DFT results

Calculations on the 121Sb Mössbauer spectrum of tetragonal Ni7SnSb2 [I4/mmm] with r2SCAN yield a Sb Mössbauer isomer shift with respect to InSb of 2.24 mm/s, a Mössbauer quadrupole coupling of antimony of 3.63 mm/s, an electric field gradient Vzz at Sb of -8.29 ×10²¹ V/m² and a η of the EFG at Sb of 0.00.

With r²SCAN+rVV10, we obtain for the 121Sb Mössbauer spectrum of hexagonal Ba2Ag2SbP [P-6m2] a Sb Mössbauer isomer shift with respect to InSb of 1.61 mm/s, a Mössbauer quadrupole coupling of antimony of 4.17 mm/s, an electric field gradient Vzz at Sb of -9.52 ×10²¹ V/m² and a η of the EFG at Sb of 0.00.

With r²SCAN+rVV10, we obtain for the 121Sb Mössbauer spectrum of tetragonal Rb4RhSbCl12 [P4/mmm] a Sb Mössbauer isomer shift with respect to InSb of 4.16 mm/s, a Mössbauer quadrupole coupling of antimony of 0.03 mm/s, an electric field gradient Vzz at Sb of -0.062 ×10²¹ V/m² and a η of the EFG at Sb of 0.00.

With r²SCAN+rVV10, we obtain for the 121Sb Mössbauer spectrum of CaAu2BiSb [P21/m] a Sb Mössbauer isomer shift with respect to InSb of 0.60 mm/s, a Mössbauer quadrupole coupling of antimony of 2.58 mm/s, an electric field gradient Vzz at Sb of -5.88 ×10²¹ V/m² and a η of the EFG at Sb of 0.74.

Calculations on the 121Sb Mössbauer spectrum of monoclinic Ca2CoSbO6 [P2_1/c] with r2SCAN yield a Sb Mössbauer isomer shift with respect to InSb of 7.92 mm/s and a η of the EFG at Sb of 0.30.

With r²SCAN+rVV10, we obtain for the 121Sb Mössbauer spectrum of Ni2SbTe2 [P63/mmc] a Sb Mössbauer isomer shift with respect to InSb of -0.05 mm/s, a Mössbauer quadrupole coupling of antimony of -7.70 mm/s, an electric field gradient Vzz at Sb of 17.6 ×10²¹ V/m² and a η of the EFG at Sb of 0.00.

With r2SCAN, we obtain for the 121Sb Mössbauer spectrum of hexagonal Zr5CoSb3 [P6_3/mcm] a Sb Mössbauer isomer shift with respect to InSb of 1.86 mm/s, a Mössbauer quadrupole coupling of antimony of 2.90 mm/s, an electric field gradient Vzz at Sb of -6.62 ×10²¹ V/m² and a η of the EFG at Sb of 0.78.

With r2SCAN, we obtain for the 121Sb Mössbauer spectrum of orthorhombic Mg2Pd5Sb [Pbam] a Sb Mössbauer isomer shift with respect to InSb of 2.18 mm/s, a Mössbauer quadrupole coupling of antimony of -2.34 mm/s, an electric field gradient Vzz at Sb of 5.33 ×10²¹ V/m² and a η of the EFG at Sb of 0.02.

With r²SCAN+rVV10, we obtain for the 121Sb Mössbauer spectrum of Rb4RhSbBr12 [P4/mmm] a Sb Mössbauer isomer shift with respect to InSb of 0.96 mm/s and a Mössbauer quadrupole coupling of antimony of -0.03 mm/s.

Calculations on the 121Sb Mössbauer spectrum of orthorhombic Rh2GeSb [Pmc2_1] with r2SCAN yield a Sb Mössbauer isomer shift with respect to InSb of 1.54 mm/s, a Mössbauer quadrupole coupling of antimony of 4.72 mm/s, an electric field gradient Vzz at Sb of -10.8 ×10²¹ V/m² and a η of the EFG at Sb of 0.77.

Calculations on the 121Sb Mössbauer spectrum of tetragonal Nb4SiSb2 [I4/mcm] with r2SCAN yield a Sb Mössbauer isomer shift with respect to InSb of 1.51 mm/s, a Mössbauer quadrupole coupling of antimony of -2.88 mm/s, an electric field gradient Vzz at Sb of 6.57 ×10²¹ V/m² and a η of the EFG at Sb of 0.29.

With r2SCAN, we obtain for the 121Sb Mössbauer spectrum of Pt2SbAs [P3m1] a Sb Mössbauer isomer shift with respect to InSb of -0.69 mm/s, a Mössbauer quadrupole coupling of antimony of -4.81 mm/s, an electric field gradient Vzz at Sb of 11.0 ×10²¹ V/m² and a η of the EFG at Sb of 0.00.

With r²SCAN+rVV10, we obtain for the 121Sb Mössbauer spectrum of orthorhombic C3H9Cl3GaSb [Pnma] a Sb Mössbauer isomer shift with respect to InSb of 2.40 mm/s, a Mössbauer quadrupole coupling of antimony of 4.21 mm/s, an electric field gradient Vzz at Sb of -9.61 ×10²¹ V/m² and a η of the EFG at Sb of 0.17.

With r²SCAN+rVV10, we obtain for the 121Sb Mössbauer spectrum of monoclinic K3YSb2Se6 [C2/m] a Sb Mössbauer isomer shift with respect to InSb of -8.38 mm/s, a Mössbauer quadrupole coupling of antimony of 0.47 mm/s, an electric field gradient Vzz at Sb of -1.07 ×10²¹ V/m² and a η of the EFG at Sb of 0.02.

Calculations on the 121Sb Mössbauer spectrum of cubic Pd2AgSb [Fm-3m] with r2SCAN yield a Sb Mössbauer isomer shift with respect to InSb of 0.06 mm/s and a Mössbauer quadrupole coupling of antimony of 0.00 mm/s.

With r2SCAN, we obtain for the 121Sb Mössbauer spectrum of hexagonal In5Sb [P-62m] a Sb Mössbauer isomer shift with respect to InSb of -3.38 mm/s.